Simulation summary

A Hf atom (bonded to 3 N and 5 C, and to 2 O of the surface) of intact adsorbed HfCp(NMe2)3 on bare monoclinic-phase HfO2 (001) substrate (surface coverage 0.95 nm⁻²) was studied in PBEsol ΔSCF on r2SCAN+rVV10 geometries (remark: not checked against measurements; the surface is metastable, as it has a lower form; partly dissociated, with a bond stretched by over 18%; a bond of the surface opens; less sure for a transition metal in a compound), where its Hf 4f7/2 core-level shift relative to Hf bonded to 3 N and 5 C in gas-phase HfCp(NMe2)3 equals 0.88 eV.